Simulation summary

## hydrogenated amorphous silicon carbon nitride (SiCN:H) with 39 at.% H (model composition Si36N22C28H54), reaction Si-N + H2O → Si-OH + H-N of one molecule with one Si-N bond, bond with min. ETS among those tested
r2SCAN on r2SCAN+rVV10 geometries results
remark: barely checked against measurements; the glass is a bond-switching model; probably about 0.2 eV too low, to judge by coupled cluster on molecules
activation barrier (from the molecule's lowest state beside the bond): 0.82 eV

## beta-Si3N4 (0001) surface, 6.0 NH2/nm² + 6.0 NH/nm², reaction N-SiH2(NHtBu)* + NH3 → N-SiH2(NH2)* + tBuNH2 (co-reactant's ligand exchange; following N-H* + SiH2(NHtBu)2 → N-SiH2(NHtBu)* + tBuNH2; the grafted Si is bonded to one NH of the surface), 1.50 nm² surface cell
r2SCAN+rVV10 results
zero-point correction to the activation barrier (from the adsorbed state): -0.07 eV
zero-point correction to the transition-state energy (relative to the separated reactants): 0.01 eV
zero-point correction to the adsorption energy before reaction: 0.07 eV
zero-point correction to the reaction energy (from the separated reactants to the separated products): 0.08 eV

## Al0.75Sc0.25N (wurtzite, bulk), ordered alloy with zigzag chains of the rarer cation, stress-free
TASK on r2SCAN+rVV10 geometries results
remark: not checked against measurements
calculated band gap: 4.78 eV

## RuTi [Pm-3m], Mo migration by the vacancy mechanism, on Ru's site, paired with a vacancy of Ru
optB86b-vdW on r2SCAN geometries results
remark: the same calculation in r2SCAN missed its lab check; an upper bound
activation energy of diffusion at a fixed vacancy concentration: 4.18 eV

## MoSi2 [#139], free-standing [100] NW (diameter 1.65 nm), 51-atom Mo17Si34 repeat unit
r2SCAN meta-GGA results
share of the bulk's bonds lost in the ideal cut (bonds of up to 3.13 Å): 16 %
share of undercoordinated atoms in the ideal cut: 45 %

## gallium zinc oxide (amorphous, 2 Ga per 1 Zn), O atom (bonded to 1 Ga and 2 Zn; to 2 Ga and 2 Zn without the defect; 3.23 Å from the defect) at an O vacancy (charge +2; the missing O was bonded to 2 Ga and 1 Zn; nearest metals Zn at 2.6 Å, Ga at 2.9 Å, Ga at 3.0 Å, Ga at 3.1 Å and Ga at 3.2 Å)
HSE06 on r2SCAN geometries results
remark: such values missed their lab check; a learned potential made the glass; the sign means little, as η is near 1
quadrupole coupling C_Q of ¹⁷O: -3.74 MHz

## amorphous indium gallium zinc oxide with an atomic ratio of In:Ga:Zn = 1:3:2, H atom (neighbours Ga at 1.69 Å (which has 3 O), Ga at 1.77 Å (3 O); nearest O at 2.50 and 2.57 Å) at an O vacancy holding one H (charge +1; as H on metal; the missing O was bonded to 3 Ga; nearest metals Ga at 1.7 Å, Ga at 1.9 Å, Ga at 2.0 Å, Zn at 3.5 Å and Zn at 3.5 Å)
r2SCAN meta-GGA results
remark: such values missed their lab check, which had only other elements; a learned potential made the glass
quadrupole coupling C_Q of ²H: 0.069 MHz
field-gradient asymmetry η: 0.20

## first intermediate in the aqueous cleavage of the Si-O bond of Si(OSiH3)(OH)2-OSiH3 (a cluster model of SiO2) by water (helped by H2SO4), 3 further explicit waters, etchant at 1 mol/L, its parts already together, associative path; at this point: adduct
ωB97M-V/SMD//B3LYP-D4 results
Si-O Wiberg bond order (bond to the leaving group): 0.56
intrinsic atomic orbital charge on the central Si: 1.87 e
intrinsic atomic orbital charge on the leaving O: -0.99 e